| Formula | Space group | lab value | Functional | Bulk modulus [GPa] |
|---|---|---|---|---|
| Ge$_7$Si$_5$ | Cm | - | GFN1-xTB (tight binding) | 75 |
| ScIn$_2$AlO$_6$ | R3 | - | DFT-PBEsol | 181 |
| zircon-type scandium arsenate | I4$_1$/amd | - | MACE-MPA-0 (machine-learned potential) | 140 |
| AuInTe$_2$ | P3m1 | - | DFT-PBEsol | 49 |
| TaNbN2 | Pmm2 | - | PET-OMat-S (machine-learned potential) | 330 |
| Ta$_3$Ge$_4$Si$_2$ | C2 | - | PET-OMat-S (machine-learned potential) | 160 |
| ordered Bi$_2$S$_{1.5}$Te$_{1.5}$ | Cm | - | PET-MAD-S 1.6+D3(BJ) (machine-learned potential) | 34 |
| coloradoite (mercury telluride) | - | bulk modulus 43 GPa (zincblende) | DFT-r2SCAN | 40 |
| ordered LiTa$_{0.5}$Nb$_{0.5}$O$_3$ | R3 | - | DFT-PBEsol | 89 |
| WGeSi | Amm2 | - | SevenNet-0 (machine-learned potential) | 173 |
| W$_{12}$TaMo | P$\bar{1}$ | - | EAM (force field) | 295 |
| Zr4Co4BiSb3 | P-43m | - | DFT-PBE | 131 |
| LiAg3Cl4 | C2/m | - | DFT-PBE | 38 |
| Y2ScIn3N6 | C2 | - | DFT-PBEsol | 177 |
| Zn2SnGeN4 | Pc | - | DFT-PBE | 144 |
| K3AuSi4 | Pmmn | - | PET-MAD-S 1.6 (machine-learned potential) | 24 |